DFT results

[DFT-HSE06] HfThSi2O8 (space group I-4m2): calculated minimum direct band gap = 6.803 eV
[SevenNet-l3i5+D3(BJ) (machine-learned potential)] GaAlO3 (space group R-3): mean atomic volume = 9 Å³/atom